Simulation summary

| Formula | Space group | Case | Method | Result |
|---|---|---|---|---|
| CuRuNb2 | P4/mmm | - | PET-OMat-S (machine-learned potential) | lowest zone-center optical phonon frequency (negative if imaginary) 45.93 cm^-1 |
| NbTa3Co7Cu | P3m1 | +4.5% shear strain between [1-100] and [0001] | DFT-PBEsol | total magnetic moment per atom 0.18 μB/atom |